First-principles data

With MACE-MPA-0 (machine-learned potential), we obtain for the Nb<sub>2</sub>AlC MAX phase (10-10) surface (10.7 Å thick film) a surface energy of 2.6 J/m2.